DFT results

1. ordered Sr0.25Ca0.75Mg (space group P4/mmm): mBEEF density of states within about 0.2 eV of the Fermi level 0.778 states/eV per atom
2. Co5In2Ni (space group R3m), (10-10) biaxial strain, ε∥ = +2%, ε⊥ = 0: HISS (remark: doubtful: the cells may be in different spin or electronic states, so their differences needn't come from the stated change) magnetic moment 1.32 μB/atom
3. Ca2LaTaO6 (space group P2_1/c): MACE-MPA-0 (machine-learned potential) formation energy -3.29 eV/atom
4. PbHgSi2P4 (space group I-4): HSE06 density of states within about 0.2 eV of the Fermi level 0.084 states/eV per atom
5. RbIF (space group I4/mmm): EV93 calculated band gap 1.80 eV
6. RbCdInI4Br2 (space group C2), -1.5% isotropic strain within the (001) plane: PET-MAD-S 1.6 (machine-learned potential) volume 41.9 Å³/atom
7. calcium orthostannate (space group Pbam), +1.5% isotropic strain within the (010) plane: HSE06+BSE refractive index at 589 nm with excitons 1.990
8. NbWCo9Cu (space group R3m): PBEsol lowest optical phonon at the zone centre (negative if imaginary) 111.6 cm⁻¹
9. WTiS4 (space group P-6m2): rev-vdW-DF2 elastic constant C33 52.61 GPa, elastic constant C44 10.41 GPa, Poisson's ratio (Hill average) 0.260
10. ordered Hf0.5Ti0.5Tl2Al3 (space group Amm2): r2SCAN density of states within about 0.4 eV of the Fermi level 0.437 states/eV per atom, energy relative to the I-42m order -0.906 meV/atom
11. CaCu2Zn3O6 (space group P31m): BLYP magnetic moment 0.00 μB/atom
12. Ta3VNi2 (space group Fmm2): HISS volume 14.7 Å³/atom